formula	space group	theory	result
cesium sodium neptunium chloride (CsNaNp₂Cl₈)	#12	r2SCAN+rVV10	size of the spin moment per neptunium atom with spin-orbit interaction included 3.54 Bohr magnetons; net spin moment μS from a spin-orbit calculation 7.76 μB per formula unit
rubidium hafnium selenide (Rb₂HfSe₃)	#63	r2SCAN+rVV10 shifted to the HSE06 gap	n∞ 2.18; ε∞ 4.77; 589 nm refractive index 2.42; static electronic birefringence 0.198; birefringence value (Δn) at λ = 589 nm 0.510; direct absorption edge (α = 1 μm⁻¹) 2.31 eV
lithium gadolinium telluride (LiGdTe₂)	#166	r2SCAN+rVV10	Gd NQCC (absolute value) 11.7 MHz; highest ν_NQR(Gd) 5.89 MHz; tellurium electric field gradient (Vzz) -0.31 ×10²¹ V/m²; (Vxx − Vyy)/Vzz at the Te site 0.06
RbCrP₂Se₅S₂	#5	r2SCAN+rVV10	K0 22 GPa
Sr₂Pd₄ZnIn₃ intermetallic	#115	r2SCAN	DOS at EF 0.46 per eV per atom
C₁₂H₂₆N₆O₈	#2	r2SCAN+rVV10	C44 18.6 GPa; C55 30.1 GPa; C66 15.2 GPa; C14 -3.7 GPa; C15 26.0 GPa; C16 5.3 GPa
yttrium ruthenium aluminum silicide (Y₂Ru₅AlSi₂)	#127	r2SCAN	abs. cross section per particle volume (small sphere in water, 400–700 nm) 12 μm²/μm³; abs. cross section per particle volume (small sphere in water, 700–1350 nm) 7.8 μm²/μm³
LaTaN₂S	#99	r2SCAN	energy above the convex hull 124 meV atom⁻¹; crystal binding energy relative to isolated atoms 6.57 eV per atom; volumetric mass density 7.01 g/cm3; ΔHf (incl. SOC) -1.687 eV per atom
Mg₁₂Ga₆Al intermetallic	#148	r2SCAN	absorptive part of the interband relative permittivity at 0.5 eV 214; absorptive part of the interband relative permittivity at 0.75 eV 117; absorptive part of the interband relative permittivity at 1 eV 86; absorptive part of the interband relative permittivity at 1.25 eV 60; absorptive part of the interband relative permittivity at 1.5 eV 45; absorptive part of the interband relative permittivity at 2 eV 21
SrPdZn intermetallic	#62	r2SCAN	spectral width of the indefinite-permittivity range 0.00 eV; mean imaginary part of the interband dielectric function from 800 to 2500 nm 29
francium potassium ruthenium fluoride (Fr₂KRuF₆)	#225	r2SCAN	μ_Ru 0.64 Bohr magnetons
Sc₄InGeN₂	#187	r2SCAN	Sc 3d electron count per atom (filled states) 1.7; normalized first moment of the occupied Sc 3d projected density of states about EF -2.56 eV; In 5s electron count per atom (filled states) 1.2; normalized first moment of the occupied In 5s projected density of states about EF -5.24 eV; In 5p electron count per atom (filled states) 2.4; normalized first moment of the occupied In 5p projected density of states about EF -2.31 eV